{"formula": "Cd3Hg2Se2Te3", "sg": "Cm", "case": "neutral Se vacancy (next to 1 Cd and 3 Hg), 30-atom cell, from the pure elements", "xc": "vdW-DF2", "remark": "doubtful: it includes the strain energy of another functional's geometry", "defect formation energy [eV]": 1.01}
{"formula": "zirconium titanium niobium nitride Zr₂Ti₂NbN₅", "sg": "R3m, No. 160", "case": "V_Zr⁰ defect (site 2 of 2), 40-atom cell, μi = μi(pure element)", "xc": "r2SCAN+SOC", "remark": "doubtful: the cells may differ in a second way, such as a distortion that only some of them made, so their differences needn't come from the stated change", "defect formation energy [eV]": 2.38}